{"compound": "Ba3InCl3F6", "space_group": "P63/m", "method": "HSE06 hybrid DFT", "calculated smallest valence-to-conduction band separation at the same k-point [eV]": 5.74, "calculated band gap including spin-orbit coupling [eV]": 5.72}
{"compound": "ordered SrTe0.5Se0.5", "space_group": "R3m, #160", "method": "r2SCAN+rVV10", "first-order pressure coefficient of the electronic gap [meV/GPa]": -52.8, "calculated volumetric deformation potential of the energy gap [eV]": 2.12, "calculated volume deformation potential of the minimum direct band gap [eV]": 1.60, "modulus of hydrostatic compression [GPa]": 40.1}
{"compound": "Sc2PdZn3", "space_group": "Fmmm, #69", "method": "r2SCAN meta-GGA", "CIELAB lightness L*": 78, "colour parameter a*": 5, "b*": 4, "chroma in the CIE L*a*b* colour space": 7}
{"compound": "C18H12CuS12", "space_group": "P-1", "method": "r2SCAN+rVV10", "NN C–H separation [Å]": 1.09, "distance between nearest carbon atoms [Å]": 1.35, "NN C–S separation [Å]": 1.71, "NN Cu–S separation [Å]": 2.28}
{"compound": "CsRbZrO3", "space_group": "C2/c, #15", "method": "r2SCAN meta-GGA", "cesium 5p occupation number per atom": 5.9, "DOS-weighted average of E − E_VBM over occupied Cs 5p states [eV]": -7.59, "rubidium 4p occupation number per atom": 6.0, "DOS-weighted average of E − E_VBM over occupied Rb 4p states [eV]": -9.34, "zirconium 4d occupation number per atom": 1.9, "DOS-weighted average of E − E_VBM over occupied Zr 4d states [eV]": -2.04}
{"compound": "CrIrPt2", "space_group": "P4/mmm, #123", "method": "r2SCAN meta-GGA", "N_3d(EF) of Cr in states/(eV·Cr atom)": 1.23, "N_5d(EF) of Ir in states/(eV·Ir atom)": 1.09, "N_5d(EF) of Pt in states/(eV·Pt atom)": 0.85}
{"compound": "Sn4(C2O4)(PO4)2", "space_group": "P2_1/c, #14", "method": "HSE06 hybrid DFT", "calculated energy band gap [eV]": 3.29}
{"compound": "PbBi2F8", "space_group": "C2/m, #12", "method": "r2SCAN meta-GGA", "valence-band separation Ev1 − Ev2 [eV]": 0.23}
{"compound": "TlCdFe2Cl8", "space_group": "P1", "method": "r2SCAN+U+rVV10", "atomic volume [Å^3/atom]": 27.3}
{"compound": "Yb6RuO12", "space_group": "R-3, #148", "method": "r2SCAN meta-GGA", "magnitude of ms(Yb) with SOC [Bohr magnetons]": 0.91, "magnitude of ms(Ru) with SOC [Bohr magnetons]": 1.65, "magnitude of ms(O) with SOC [Bohr magnetons]": 0.14, "net spin magnetic moment including spin–orbit interaction [μB per formula unit]": 9.44}
{"compound": "Y4PTe3", "space_group": "Cmmm, #65", "method": "r2SCAN+rVV10", "DOS(EF) [per eV per atom]": 0.40}
{"compound": "Sr3Pd7B2", "space_group": "R-3m", "method": "r2SCAN meta-GGA", "shear modulus of elasticity [GPa]": 42.7, "Young's modulus of elasticity [GPa]": 112, "Poisson ratio": 0.31, "mass density [g/cc]": 8.09, "modulus of hydrostatic compression [GPa]": 98.9, "universal anisotropy": 0.56}